Simulation summary

monoclinic Pb5Se2Te3 (C2/m) ((001) plane strained biaxially by +0.5%) was studied in GFN1-xTB (tight binding), where its atomic volume equals 28.6 Å³ per atom.

tetragonal Al3Sn (I4/mmm) was studied in GGA-PBEsol (remark: without LO-TO splitting), where its highest phonon wavenumber at q = 0 (without LO–TO splitting) equals 253 1/cm.

monoclinic sodium azide was studied in GGA-PBEsol, where its static dielectric constant κ equals 5.0. In the lab, NaN3 (R-3m) shows a static permittivity of 6.4.

Within GGA-PBEsol, trigonal Zn3S2Se (P3m1) ((0001) plane strained biaxially by +1%) is found to have an atomic volume of 20.5 Å³ per atom.